First-principles data

[r²SCAN] AlCo3Mn2 in P6_3/mmc: stabilisation energy of spiral magnetic order with respect to the lowest-energy collinear order = 0.0 meV per magnetic atom, spin-spiral rotation angle per unit length = 0 ° per nm, canting angle from collinear alignment of the spin spiral's closest spins that rotate relative to each other = 0.00 degrees, fraction of the spin-twist energy cost canceled by competing exchange interactions = 5 %
[r2SCAN+rVV10] LaAl3Te6 in P2/c: magnetic moment per atom = 0.0 Bohr magnetons per atom